Mg4Hf3Zr9C3N13 in R3m / r2SCAN / ρ: 7.35 g/cc / E_hull (compound itself excluded from the hull): -1 meV/atom / cohesive energy: 6.73 eV/atom / density of states at the Fermi energy: 0.13 per eV per atom
Cu₅S₂Cl₃ in C2 / PBEsol / ΔHf: -0.36 eV/atom
Ga₆Ir₄OsGe₂ in I4₁22 / r2SCAN / average volume per atom: 15.3 Å^3/atom
Nb₃As₂Te₂ in R3m / a learned potential, on a structure that the potential relaxed and DFT didn't / MLIP-relaxed volume (no DFT relaxation): 20.90 Å^3/atom / formation energy from a machine-learning potential on its own relaxed structure without DFT relaxation: -0.674 eV/atom / energy relative to competing phases from a machine-learning potential, on a geometry optimized with the potential but not with DFT: 28 meV/atom
GaFe in P4/mmm, (101) slab / r2SCAN / specific surface energy: 1.16 J m-2
Nb₁₁Ta₇Te₂₄ in Pm / rev-vdW-DF2 / ρ: 8.20 g/cc / E_hull (compound itself excluded from the hull): 21 meV/atom / density of states at the Fermi energy: 0.51 per eV per atom
Cu₃MnMg₂Sb₂As in Imm2 / r2SCAN / net spin moment: 0.00 μB per atom
AgFeO2 in R-3m, temperature: 300 / Boltzmann equation in PET-OMat, on a structure that the potential relaxed and DFT didn't / average κL at 300 K (MLIP, BTE): 20.04 W m⁻¹ K⁻¹ / MLIP-BTE lattice thermal conductivity κL in the best-conducting direction at 300 K: 25.99 W m⁻¹ K⁻¹ / lattice contribution to the thermal conductivity at 300 K, minimized over direction (Boltzmann equation, ML interatomic potential): 17.06 W m⁻¹ K⁻¹ / ratio of largest to smallest principal lattice thermal conductivity at 300 K from the phonon Boltzmann equation with a machine-learnt potential: 1.52 / MLIP-BTE average κ_lat at 300 K with no isotope scattering: 20.24 W m⁻¹ K⁻¹ / phonon ⟨Γ/ω⟩ at 300 K (MLIP, BTE): 1.62 %
AuO in P2₁/c / r2SCAN / ρ: 11.99 g/cc / E_hull (compound itself excluded from the hull): 11 meV/atom / cohesive energy: 3.24 eV/atom
rhombohedral AlLaO₃ in R3̄c / an optimally tuned hybrid (PBE-based, with a spin-orbit correction) / offset of the lowest direct gap above the band gap, calculated with the optimally tuned hybrid: 0.02 eV
Sc₂Si₄O₁₁ in P2₁/c / r2SCAN / ρ: 3.23 g/cc / cohesive energy: 6.66 eV/atom
VLi₂O₃ in C2/m / r²SCAN+U / ΔHf: -2.47 eV/atom
W₂Ta in P4/mmm / r2SCAN / ρ: 18.43 g/cc / E_hull (compound itself excluded from the hull): 18 meV/atom / cohesive energy: 8.07 eV/atom / density of states at the Fermi energy: 0.41 per eV per atom
Bi₂ZrCs₂ in Ibam / r2SCAN / ΔHf: -0.55 eV/atom
TlHf₂C in R3̄m / r2SCAN / electrical resistivity of a square nanowire 8 nm wide at 300 K (r2SCAN): 19.2 μΩ·cm
Mg₆LuKS₈ in R3̄m / r2SCAN / ρ: 2.75 g/cc / E_hull (compound itself excluded from the hull): 32 meV/atom / cohesive energy: 4.19 eV/atom
Cd2Nb2O7 in Fd-3m / HSE06 (remark: without LO-TO splitting) / highest optical phonon frequency at Γ: 906 cm-1
ordered WSe₁.₂₅S₀.₇₅ in R3m / r²SCAN+rVV10 (remark: without LO-TO splitting) / highest optical phonon frequency at Γ: 410 cm-1
CuAgO₂ in P2/m / r²SCAN+U / ρ: 6.68 g/cc / E_hull (compound itself excluded from the hull): 18 meV/atom / density of states at the Fermi energy: 0.34 per eV per atom
VAgRb₂Se₄ in Fddd / r²SCAN+rVV10 / ρ: 4.45 g/cc / E_hull (compound itself excluded from the hull): -27 meV/atom / cohesive energy: 3.58 eV/atom
VTl₂O₄ in P3̄m1 / r²SCAN+U / elastic shear modulus: 22 GPa / Young's modulus of elasticity: 58 GPa
Ga₄ZnON₄ in R3m, temperature: 300, grain: 20 / Boltzmann equation in PET-MAD, on a structure that the potential relaxed and DFT didn't / fractional contribution of the wave-like channel to κph at T = 300 K from the BTE using a machine-learning potential (MLP): 1.00 % / four-phonon scattering fraction for heat-carrying phonons at 300 K (BTE, MLIP): 6.0 % / phonon mean free path at which the normalized cumulative κL reaches 0.5 (BTE with an MLFF, T = 300 K): 157.1 nm / BTE-calculated a-axis lattice thermal conductivity κL at T = 300 K using a machine learning potential (MLP): 78.36 W m⁻¹ K⁻¹ / lattice contribution to the thermal conductivity along b at 300 K (Boltzmann transport, ML interatomic potential): 78.36 W m⁻¹ K⁻¹ / κph ∥ c (300 K, BTE, ML potential): 53.44 W m⁻¹ K⁻¹
HgAg₂GeTe₃S in Cm, (110) slab / r²SCAN+rVV10 / specific surface energy: 0.37 J m-2
NbAg₃Se₄ in P4̄3m, temperature: 300 / r²SCAN+rVV10 / largest principal value of the r2SCAN BTE lattice thermal conductivity tensor at 300 K: 1.61 W m⁻¹ K⁻¹ / direction-averaged phonon thermal conductivity of the isotopically pure crystal at 300 K from the Boltzmann transport equation with r2SCAN: 1.61 W m⁻¹ K⁻¹ / four-phonon contribution to the total scattering rate of heat-carrying phonons at 300 K (BTE, r2SCAN): 39.4 % / phonon mean free path at which the normalized cumulative κL reaches 0.5 (BTE with r2SCAN, T = 300 K): 42.4 nm / κL along a at 300 K (BTE, r2SCAN): 1.61 W m⁻¹ K⁻¹ / phonon thermal conductivity along b at 300 K from r²SCAN Boltzmann transport calculations: 1.61 W m⁻¹ K⁻¹